Calculated properties

| Crystal | Space group | Theory | net magnetic moment μ [μ_B/atom] |
|---|---|---|---|
| YPtSn | P-62m | r²SCAN | 0.00 |
| ThCu2Sn | P63/mmc, No. 194 | r²SCAN | 0.00 |